{"compound": "P_In near the Al₂O₃/In-terminated InP(001) interface", "system": "0.4 Å deep in InP, measured from interface 1 (upper cation-terminated (001) face of InP against Al₂O₃), 3 O + 2 P neighbours", "method": "DFT-HSE06", "remark": "one site in one model; one charge is only metastable; a charge may be bound only by the small cell; this method missed its lab check; includes rebonding", "vertical CTL from q = -1 to q = 0 with respect to the InP VBM [eV]": 0.30, "reorganization energy in the final charge state, q = -1 → 0 [eV]": 1.70, "mass-weighted distortion ΔQ (0/-1) [amu^½ Å]": 16.2}